Computed values

## Ni2PdPtSi2 in P4mm
HSE06 results
elastic modulus C33: 391.1 GPa
elastic modulus C44: 92.59 GPa
Poisson's ratio (Hill): 0.334
longitudinal sound velocity vl (polycrystalline): 5.591 km/s
polycrystalline transverse sound velocity: 2.795 km/s
elastic-constant Debye temperature TD: 402.4 K